First-principles data

[r2SCAN+rVV10] Pm-3m LaB6(111) on Cm InGa3N4(010) [wurtzite (11-20)]: shortest distance across = 1.54 Å, interface dipole = -0.16 eV
[r2SCAN+rVV10] MoGe₂ (001) on top of hexagonal MoTe₂ (0001): shortest distance across = 2.74 Å, interface dipole = 0.08 eV
[r2SCAN+rVV10] I4/mmm Pt2Si(101) on Fd-3m Ge(111): shortest distance across = 2.42 Å
[r2SCAN+rVV10] YIr₂ (100) on top of CoAsS (010): shortest distance across = 2.23 Å, interface dipole = -1.89 eV
[r2SCAN+rVV10] LuMg (111) on top of ZrCl₂ (0001): shortest distance across = 2.67 Å, interface dipole = -0.49 eV
[r2SCAN+rVV10] TaSi₂ (0001) on top of RuS₂ (100): shortest distance across = 2.22 Å, interface dipole = -0.24 eV
[r2SCAN+rVV10] RuAl (100) on top of cubic GeTe (100): shortest distance across = 2.48 Å, interface dipole = 0.58 eV
[r2SCAN+rVV10] Pm-3m YAg(100) on P-3m1 Hf2N2S(01-11): shortest distance across = 2.20 Å, interface dipole = -0.49 eV
[r2SCAN+rVV10] Pt₅Se₄ (001) on top of CsAgO (101): shortest distance across = 2.06 Å, interface dipole = 2.75 eV
[r2SCAN+rVV10] ScS (100) on top of ZrSe₂ (0001): shortest distance across = 2.71 Å, interface dipole = -2.43 eV
[r2SCAN+rVV10] Ti₈Se₃ (001) on top of AlP (110): shortest distance across = 2.49 Å, interface dipole = -0.92 eV
[r2SCAN+rVV10] W₂C (010) on top of trigonal SiO₂ (101̄0): shortest distance across = 1.82 Å